Within MACE-MPA-0 (machine-learned potential), NbAu (space group Cmme) is found to have a lowest optical phonon at the zone centre (negative if imaginary) of 37.91 cm⁻¹.
Within r²SCAN, Mg2Mn2SeTe3 (space group P-4m2, no. 115) (on the lattice of Mg2Zn2SeTe3) is found to have a lowest optical phonon at the zone centre (negative if imaginary) of 37.20 cm⁻¹.
PtFe2 (space group Fm-3m, no. 225) was studied in HSE06, where its lowest optical phonon at the zone centre (negative if imaginary) equals 191.2 cm⁻¹.
WOCl4 (tungsten oxytetrachloride) (space group I4, no. 79) (+1% biaxial strain in the (001) plane) was studied in r2SCAN+rVV10, where its lowest optical phonon at the zone centre (negative if imaginary) equals 79.83 cm⁻¹.